DFT results

initially bare rutile TiO2(110), after adsorbing 5.2 HCl per nm² (1.15 nm² cell) was studied in r2SCAN+rVV10 (remark: a rebuilt layer, which a real surface needn't reach; from a provisional projection; sensitive to the slab's thickness), where its mean Cl-Ti ICOHP (added Cl bonded to 1 Ti) equals -3.58 eV and its mean Cl-Ti bond order ICOBI (added Cl bonded to 1 Ti) equals 0.70.